1. CoFeK2Se4 (C2, monoclinic): PBEsol magnetic moment per atom 0.13 μB per atom
2. NiSc (Pm-3m), on the lattice of NiTi: LDA magnetic moment per atom 0.00 μB per atom
3. Co2CdSiO5 (P4/nmm, tetragonal): r2SCAN magnetic moment per atom 0.00 μB per atom
4. Al4Ga4Co4Zr (I4/mmm, tetragonal): PBE magnetic moment per atom 0.00 μB per atom
5. Co4Mn2SiSb (R-3m, rhombohedral): LDA magnetic moment per atom 1.23 μB per atom
6. NiTl2C2O6 (R-3, rhombohedral): PBE+U magnetic moment per atom 0.18 μB per atom
7. Suzuki phase MnNa6Cl8: r2SCAN+rVV10 magnetic moment per atom 0.33 μB per atom
8. NiPtCo6Fe6 (P4mm, tetragonal), -1.5% uniaxial deformation along [100]: PBE magnetic moment per atom 2.00 μB per atom